Calculated properties

V₆Mo₃Ru intermetallic (P2₁/m, no. 11)
functional: DFT-r2SCAN
electrons per atom (filled shells, V 3d): 3.9
band centre from the Fermi level (filled shells, V 3d): -1.69 eV
electrons per atom (filled shells, Mo 4d): 5.4
band centre from the Fermi level (filled shells, Mo 4d): -2.28 eV
electrons per atom (filled shells, Ru 4d): 7.3
band centre from the Fermi level (filled shells, Ru 4d): -3.15 eV

TaNiPdPt intermetallic (I4̄m2, no. 119)
functional: DFT-r2SCAN
electrons per atom (filled shells, Pt 5d): 8.9
band centre from the Fermi level (filled shells, Pt 5d): -4.18 eV

YPdIn₆ intermetallic (P4/mmm, no. 123)
functional: DFT-r2SCAN
electrons per atom (filled shells, Y 4d): 1.9
band centre from the Fermi level (filled shells, Y 4d): -2.12 eV
electrons per atom (filled shells, Pd 4d): 9.3
band centre from the Fermi level (filled shells, Pd 4d): -3.83 eV
electrons per atom (filled shells, In 5s): 1.0
band centre from the Fermi level (filled shells, In 5s): -6.26 eV

Sc₂Rh₃Ga₂ intermetallic (C2/m, no. 12)
functional: DFT-r2SCAN
electrons per atom (filled shells, Ga 4p): 2.2
band centre from the Fermi level (filled shells, Ga 4p): -3.39 eV

titanium vanadium gallium carbide (TiVGaC) (P3̄m1, no. 164)
functional: DFT-r2SCAN
electrons per atom (filled shells, Ga 4p): 2.3
band centre from the Fermi level (filled shells, Ga 4p): -2.98 eV
electrons per atom (filled shells, C 2p): 3.3
band centre from the Fermi level (filled shells, C 2p): -4.05 eV

iron silicide (FeSi₃) (P2₁/m, no. 11)
functional: DFT-r2SCAN
electrons per atom (filled shells, Fe 3d): 7.2
band centre from the Fermi level (filled shells, Fe 3d): -2.63 eV
electrons per atom (filled shells, Si 3p): 2.7
band centre from the Fermi level (filled shells, Si 3p): -4.82 eV

Sc₂Pt₉In intermetallic (P4/mmm, no. 123)
functional: DFT-r2SCAN
electrons per atom (filled shells, In 5p): 2.1
band centre from the Fermi level (filled shells, In 5p): -4.69 eV

Co3Ni8 (C2/m)
functional: DFT-r2SCAN
electrons per atom (filled shells, Co 3d): 7.7
band centre from the Fermi level (filled shells, Co 3d): -3.01 eV
electrons per atom (filled shells, Ni 3d): 8.8
band centre from the Fermi level (filled shells, Ni 3d): -2.42 eV

Ba3Cu2Al9 (Immm)
functional: DFT-r2SCAN
electrons per atom (filled shells, Ba 5p): 5.9
band centre from the Fermi level (filled shells, Ba 5p): -13.79 eV
electrons per atom (filled shells, Cu 3d): 9.7
band centre from the Fermi level (filled shells, Cu 3d): -3.74 eV
electrons per atom (filled shells, Al 3p): 2.5
band centre from the Fermi level (filled shells, Al 3p): -2.99 eV

MnN2F2 (C2/m)
functional: r2SCAN+rVV10
electrons per atom (filled shells, Mn 3d): 5.2
band centre from the valence band top (filled shells, Mn 3d): -1.72 eV
electrons per atom (filled shells, N 2p): 3.0
band centre from the valence band top (filled shells, N 2p): -6.68 eV
electrons per atom (filled shells, F 2p): 5.7
band centre from the valence band top (filled shells, F 2p): -5.24 eV

Ba₂MgZn₄Ga₃ intermetallic (P4̄m2, no. 115)
functional: DFT-r2SCAN
electrons per atom (filled shells, Ba 5p): 6.0
band centre from the Fermi level (filled shells, Ba 5p): -13.39 eV
electrons per atom (filled shells, Zn 3d): 10
band centre from the Fermi level (filled shells, Zn 3d): -7.29 eV
electrons per atom (filled shells, Ga 4s): 1.6
band centre from the Fermi level (filled shells, Ga 4s): -5.96 eV

magnesium ruthenium phosphide (MgRuP) (P6̄2m, no. 189)
functional: DFT-r2SCAN
electrons per atom (filled shells, Ru 4d): 7.6
band centre from the Fermi level (filled shells, Ru 4d): -2.62 eV
electrons per atom (filled shells, P 3p): 4.0
band centre from the Fermi level (filled shells, P 3p): -4.58 eV

C₃H₇N₃O₃S (P2₁/c, no. 14)
functional: r2SCAN+rVV10
electrons per atom (filled shells, C 2p): 2.8
band centre from the valence band top (filled shells, C 2p): -4.62 eV
electrons per atom (filled shells, H 1s): 0.6
band centre from the valence band top (filled shells, H 1s): -6.05 eV
electrons per atom (filled shells, O 2p): 4.9
band centre from the valence band top (filled shells, O 2p): -2.18 eV

Sc2MoRu5B2 (P4/mbm)
functional: DFT-r2SCAN
electrons per atom (filled shells, B 2p): 2.4
band centre from the Fermi level (filled shells, B 2p): -3.97 eV

Sc4Ag3Ga (R-3m)
functional: DFT-r2SCAN
electrons per atom (filled shells, Sc 3d): 1.8
band centre from the Fermi level (filled shells, Sc 3d): -1.80 eV
electrons per atom (filled shells, Ag 4d): 9.7
band centre from the Fermi level (filled shells, Ag 4d): -5.37 eV
electrons per atom (filled shells, Ga 4s): 1.3
band centre from the Fermi level (filled shells, Ga 4s): -6.50 eV

K₂Pb(BO₃)₂ (R3̄m, no. 166)
functional: DFT-r2SCAN
electrons per atom (filled shells, B 2p): 1.0
band centre from the valence band top (filled shells, B 2p): -4.44 eV
electrons per atom (filled shells, O 2p): 5.0
band centre from the valence band top (filled shells, O 2p): -2.79 eV

yttrium gallium arsenide (Y₁₀Ga₃As₃) (P6̄2m, no. 189)
functional: DFT-r2SCAN
electrons per atom (filled shells, As 4s): 1.5
band centre from the Fermi level (filled shells, As 4s): -11.29 eV
electrons per atom (filled shells, As 4p): 3.9
band centre from the Fermi level (filled shells, As 4p): -3.34 eV

HfZrRuIr intermetallic (F4̄3m, no. 216)
functional: DFT-r2SCAN
electrons per atom (filled shells, Hf 5d): 2.9
band centre from the Fermi level (filled shells, Hf 5d): -3.48 eV
electrons per atom (filled shells, Zr 4d): 2.9
band centre from the Fermi level (filled shells, Zr 4d): -3.48 eV
electrons per atom (filled shells, Ru 4d): 7.4
band centre from the Fermi level (filled shells, Ru 4d): -2.96 eV

yttrium platinum silicide (YPt₅Si₂) (Immm, no. 71)
functional: DFT-r2SCAN
electrons per atom (filled shells, Y 4d): 2.0
band centre from the Fermi level (filled shells, Y 4d): -3.31 eV
electrons per atom (filled shells, Pt 5d): 9.0
band centre from the Fermi level (filled shells, Pt 5d): -4.22 eV
electrons per atom (filled shells, Si 3p): 2.8
band centre from the Fermi level (filled shells, Si 3p): -5.31 eV

Ca₂AgZn₄Al₃ intermetallic (P4̄m2, no. 115)
functional: DFT-r2SCAN
electrons per atom (filled shells, Ag 4d): 9.8
band centre from the Fermi level (filled shells, Ag 4d): -5.12 eV
electrons per atom (filled shells, Zn 3d): 10
band centre from the Fermi level (filled shells, Zn 3d): -7.52 eV
electrons per atom (filled shells, Al 3p): 3.3
band centre from the Fermi level (filled shells, Al 3p): -2.43 eV

yttrium silver germanide (Y₃Ag₄Ge₄) (Immm, no. 71)
functional: DFT-r2SCAN
electrons per atom (filled shells, Ge 4p): 3.3
band centre from the Fermi level (filled shells, Ge 4p): -2.86 eV

BaRh₃In₂ intermetallic (P6/mmm, no. 191)
functional: DFT-r2SCAN
electrons per atom (filled shells, Ba 5p): 5.9
band centre from the Fermi level (filled shells, Ba 5p): -13.23 eV
electrons per atom (filled shells, Rh 4d): 8.5
band centre from the Fermi level (filled shells, Rh 4d): -1.72 eV
electrons per atom (filled shells, In 5s): 1.2
band centre from the Fermi level (filled shells, In 5s): -5.92 eV

zirconium titanium palladium arsenide (ZrTi₂Pd₄As₄) (Pm, no. 6)
functional: DFT-r2SCAN
electrons per atom (filled shells, As 4s): 1.6
band centre from the Fermi level (filled shells, As 4s): -12.00 eV
electrons per atom (filled shells, As 4p): 3.7
band centre from the Fermi level (filled shells, As 4p): -4.09 eV

strontium lutetium osmium oxide (Sr₂LuOsO₆) (P2₁/c, no. 14)
functional: DFT-r2SCAN
electrons per atom (filled shells, Lu 5d): 1.3
band centre from the valence band top (filled shells, Lu 5d): -4.07 eV
electrons per atom (filled shells, Lu 4f): 14
band centre from the valence band top (filled shells, Lu 4f): -2.86 eV
electrons per atom (filled shells, Os 5d): 5.2
band centre from the valence band top (filled shells, Os 5d): -4.51 eV